{"formula": "alpha-cristobalite SiO2 (101) surface carrying 4.9 × 10¹⁴ single silanols/cm²", "case": "band of the bend of OH bonded to Si (the highest in wavenumber of 3 such; one mode per cell) at the reacting site after the step O-H* + SiMe2(NMe2)2 → O-SiMe(NMe2)2* + CH4, A_cell = 1.6 nm²", "xc": "rev-vdW-DF2", "remark": "not checked against measurements; the product may have lower forms", "infrared intensity (per cell, field normal to the surface) [km/mol]": 52}
{"formula": "gaseous TaMe3", "case": "name: trimethyltantalum", "xc": "PBE0-D3(BJ)//ωB97X-D3(BJ)", "remark": "not checked against measurements; a ground state's spin is unsure", "vertical ionization energy [eV]": 6.31, "adiabatic ionization energy [eV]": 6.06, "vertical electron affinity [eV]": 0.11, "adiabatic electron affinity [eV]": 0.24, "anion vertical detachment energy [eV]": 0.41}
{"formula": "SiHBr → SiBr + H (gas phase)", "xc": "CCSD(T)//ωB97X-D3(BJ)", "remark": "not checked against measurements", "bond dissociation energy at 0 K [eV]": 3.08}
{"formula": "single Cr adatom on a free-standing h-BN monolayer containing a single B vacancy", "xc": "r2SCAN+rVV10", "remark": "not checked against measurements; leaving the opening costs more", "barrier to pass through the sheet from where it lands [eV]": 1.65}
{"formula": "Cu on Zr's site in free-standing monolayer 1T-ZrS2", "xc": "dielectric-dependent range-separated hybrid r2SCAN", "remark": "such values missed their lab check", "transition level above valence band (+2/+1) [eV]": 0.46, "transition level below conduction band (+2/+1) [eV]": 2.40, "transition level relative to the vacuum level (+2/+1) [eV]": -7.05, "transition level above valence band (+1/0) [eV]": 1.25, "transition level below conduction band (+1/0) [eV]": 1.61, "transition level relative to the vacuum level (+1/0) [eV]": -6.26}
{"formula": "polar orthorhombic (Pca21) ZrO2 with Gd on 3.12% of the cation sites and F on 1.56% of the anion sites", "case": "stress-free, one quasi-random Zr31GdO63F cell", "xc": "r2SCAN+rVV10", "effective coordination number of Gd": 6.9, "mean bond length of Gd [Å]": 2.280, "effective coordination number of Zr": 6.7, "mean bond length of Zr [Å]": 2.147, "effective coordination number of O": 3.4, "mean bond length of O [Å]": 2.148}
{"formula": "first transition state in the aqueous cleavage of the Si-Si bond of Si(SiH3)F2-SiH3 (a cluster model of silicon) by water (helped by NH3)", "case": "3 further explicit waters, etchant at 1 mol/L, associative path; at this point: Si-O forms and 2 H transfers", "xc": "B3LYP-D4/C-PCM", "Si-Si distance (bond to the leaving group) [Å]": 2.354, "magnitude of the imaginary frequency [cm-1]": 593, "Si-O distance (forming bond) [Å]": 1.972, "angle between the forming bond and the bond to the leaving group [degrees]": 88}
{"formula": "(-111) face of bare monoclinic HfO2", "case": "ordered monolayer of the thiol C4H10S (R-SH → RS* + H*, R = butyl, H* on a surface anion)", "xc": "BEEF-vdW on rev-vdW-DF2 geometries", "remark": "this kind of calculation missed its lab check; at one density or more, protons moved, so the layer isn't quite the equation's product", "packing density with the lowest energy per molecule (out of 2.29 and 4.58) [molecules/nm²]": 2.29}